Calculated properties

| formula | case | functional | remark | quadrupole coupling C_Q of ¹¹⁵In [MHz] |
|---|---|---|---|---|
| a-InGaZnO$_{4}$ (low density, 5.53 g/cc) | In atom (bonded to 5 O; 3.90 Å from the defect) at interstitial H (charge -1; as H on metal; nearest metals In at 1.9 Å, In at 2.0 Å, Zn at 2.2 Å, Ga at 3.2 Å and Zn at 3.3 Å) | LAK on r2SCAN geometries | such values missed their lab check, which had only other elements; a learned potential made the glass; usually not the lowest form at this charge | -194 |